{"formula": "tetragonal SiC3", "sg": "P-4m2, #115", "case": "biaxial ε∥ = +4.5%, (001) plane", "xc": "GW (G0W0@PBE)", "theoretical smallest direct gap [eV]": 2.563}
{"formula": "trigonal Cr5FeSe3Te3", "sg": "P3m1, #156", "xc": "PBEsol", "formation energy [eV/atom]": -0.05}